DFT results

hexagonal lanthanum sesquioxide (space group P$\bar{3}$m1), H interstitial defect next to a H interstitial defect (H$_{\mathrm{i}}$–H$_{\mathrm{i}}$), charge -1, spin 1/2, about C2 symmetry, nucleus: La with 7 O at 2.35 to 2.76 Å, 4.81 Å from the atom with the most spin, mean of 2 alike by PBEsol on HSE06 geometries (remark: this charge is never the stable one; the isotropic part lacks core polarization) => ¹³⁹La isotropic hyperfine coupling constant 25.4 MHz, axial component T of the ¹³⁹La A-tensor (A∥ = a$_{iso}$ + 2T) 4.54 MHz